## monoclinic hafnium oxide, complex formed by a copper interstitial defect and yttrium on the hafnium site, charge +1, spin 1/2, about C1 symmetry, nucleus: Cu with 4 O at 1.90 to 1.92 Å and 2 Hf at 2.55 Å, part of the defect and with the most spin
DD-PBE0 on HSE06 geometries results
remark: transition-metal guests' couplings missed their lab check; the orbital term is left out, and may be large
axial ⁶³Cu hyperfine coupling b (A∥ = a + 2b): -250 MHz